When Ni4GeSi3 (Pm) is calculated with r2SCAN meta-GGA, the modulus of rigidity is 86 GPa and the Young's modulus E is 221 GPa.